Simulation summary

Pd13Cu3 in No. 38, palladium-site nickel (site 3 of 7), 1/26 substitution / PET-OMat-S (machine-learned potential) / ΔE_sub: 0.10 eV
ZrNbMn2 in No. 225, niobium-site tungsten, 1/8 substitution / r²SCAN+rVV10 / ΔE_sub: 0.19 eV
cesium hexafluorobromate(V) in No. 166, bromine-site tellurium, 1/4 substitution / DFT-LDA (remark: doubtful: it includes the strain energy of another functional's geometry) / ΔE_sub: -3.56 eV
RuIr3 in P63/mmc, Pd substituting for Ir, 1 in 18 / DFT-LDA (remark: doubtful: it includes the strain energy of another functional's geometry) / ΔE_sub: 0.47 eV
In7NP3As3 in No. 44, indium-site gallium (site 7 of 7), 1/14 substitution / hybrid DFT (HSE06) (remark: doubtful: it includes the strain energy of another functional's geometry) / ΔE_sub: -0.25 eV
Al4Hf2NbC6 in No. 166, hafnium-site tungsten, 1/8 substitution / hybrid DFT (HSE06) (remark: doubtful) / ΔE_sub: 2.87 eV
Y3ScIn4N8 in No. 8, indium-site lead (site 3 of 4), 1/8 substitution / r²SCAN+rVV10 / ΔE_sub: 2.14 eV
ordered Mg0.25Hg0.75Se in No. 215, selenium-site bismuth, 1/16 substitution / DFT-LDA (remark: doubtful: it includes the strain energy of another functional's geometry) / ΔE_sub: 2.10 eV